Q: What does PET-OMat-S (machine-learned potential) give for Mn3CuFe2Ge6 (space group #12)?
A: The bulk modulus is 127 GPa.

Task: estimate the MACE-MPA-0 (machine-learned potential) result for B12SbP (space group R3m).
Answer: bulk modulus 186 GPa

Q: What does GGA-PBEsol give for TaPtAl (space group #216)?
A: The bulk modulus is 189 GPa.

Q: What does PET-MAD-S 1.6+D3(BJ) (machine-learned potential) give for Ba4Cd4P4BrCl3 (space group R3m)?
A: The bulk modulus is 29 GPa.

Task: estimate the r²SCAN result for CsKLiAlH6 (space group F-43m).
Answer: bulk modulus 29 GPa

Q: What does GGA-PBEsol give for CuInCl4 (space group #82)?
A: The bulk modulus is 6 GPa.

Q: What does GGA-PBEsol give for Sr2Zn2GeSn (space group P-6m2)?
A: The bulk modulus is 46 GPa.

Q: What does GGA-PBEsol give for Mg4Rh2SnGe (space group #187)?
A: The bulk modulus is 93 GPa.

Task: estimate the PET-OMAD-S (machine-learned potential) result for CaY4Pt5 (space group #123).
Answer: bulk modulus 99 GPa

Task: estimate the PET-OMat-S (machine-learned potential) result for Cu4Ni (space group I4/m).
Answer: bulk modulus 156 GPa

Task: estimate the PET-OMat-S (machine-learned potential) result for HgP2 (space group #8).
Answer: bulk modulus 19 GPa

Q: What does GGA-PBEsol give for RuOs2P12 (space group #2)?
A: The bulk modulus is 172 GPa.

Task: estimate the PET-OMAD-S (machine-learned potential) result for body-centered cubic Nb.
Answer: bulk modulus 147 GPa
When Nb (Im-3m) is measured, the bulk modulus is 170.2 GPa (298 K, isothermal).

Q: What does EAM (force field) give for Ta6Al7 (space group #166)?
A: The bulk modulus is 126 GPa.

Q: What does SevenNet-0+D3(BJ) (machine-learned potential) give for Mg2SiO4 (space group #164)?
A: The bulk modulus is 113 GPa.
As measured, Mg2SiO4 (forsterite (α)) has a bulk modulus of 129 GPa (298 K, adiabatic).

Q: What does PET-OMat-S (machine-learned potential) give for ThTlAuSeS2 (space group #63)?
A: The bulk modulus is 23 GPa.

Q: What does PET-MAD-S 1.6 (machine-learned potential) give for Y5ZrSb6 (space group C2/m)?
A: The bulk modulus is 62 GPa.

Task: estimate the PET-OMat-S (machine-learned potential) result for Cu2SiS3 (space group #44).
Answer: bulk modulus 79 GPa

Q: What does PET-OMat-S (machine-learned potential) give for Re3PtFe4 (space group #42)?
A: The bulk modulus is 262 GPa.

Q: What does r²SCAN give for Cd2SSe (space group #122)?
A: The bulk modulus is 56 GPa.

Q: What does GGA-PBEsol give for MgCu2In (space group #225)?
A: The bulk modulus is 94 GPa.

Q: What does MACE-MPA-0 (machine-learned potential) give for FeCoPt4Ni2 (space group I4/mmm)?
A: The bulk modulus is 213 GPa.

Q: What does PET-OMAD-S (machine-learned potential) give for Ta2RuN3 (space group #189)?
A: The bulk modulus is 320 GPa.

Q: What does GGA-PBEsol give for La2InGe2 (space group #127)?
A: The bulk modulus is 64 GPa.